Simulation summary

Task: estimate the TASK result for a neutral Pt vacancy (site 2 of 2) in trigonal VPt₃Te₈ in P3̄m1 (36-atom cell).
Answer: density of states within about 0.4 eV of the Fermi energy 0.534 states/eV per atom, spin polarisation in the vicinity of the Fermi level 31.09 %, M_tot per cell 5.137 μ_B and highest spin magnetic moment among all atomic sites 2.379 μ_B

Q: What does rev-vdW-DF2 give for a substitutional Mg impurity at the Ag site in tetragonal Pd₅AgSi in P4/mmm (1 in 4)?
A: The density of states within about 0.4 eV of the Fermi energy is 0.551 states/eV per atom.

Q: What does hybrid DFT (HSE06) give for a neutral native B interstitial in tetragonal Co₉B₂Ge₄ in I4̄2m (30-atom cell)?
A: The density of states within about 0.4 eV of the Fermi energy is 0.170 states/eV per atom, the spin polarisation in the vicinity of the Fermi level is 18.54 %, the M_tot per cell is 16.58 μ_B and the highest spin magnetic moment among all atomic sites is 1.389 μ_B.

Q: What does DFT (r2SCAN) give for CuMoO4-III in P-1 (remark: not the ground state)?
A: The density of states within about 0.4 eV of the Fermi energy is 0.040 states/eV per atom, the spin polarisation in the vicinity of the Fermi level is -2.20 % and the highest spin magnetic moment among all atomic sites is 0.670 μ_B.